DFT results

Al2 N2 Nb1 Ti3 in P3m1
functional: r2SCAN meta-GGA
density of electronic states g(E) within roughly 0.2 eV on either side of the Fermi level: 0.442 states/eV per atom

CoNi8CuSn2 in P3m1
functional: vdW-DF-cx
computed band gap: 0.00 eV

Ag3 Al2 Nb1 Ni2 in P3m1
functional: vdW-DF-cx
density of electronic states g(E) within roughly 0.2 eV on either side of the Fermi level: 0.517 states/eV per atom

Ga5 Mg1 Pt4 in Cm, +1% [001] uniaxial strain
functional: HSEsol
average volume per atom: 16.2 Å³/atom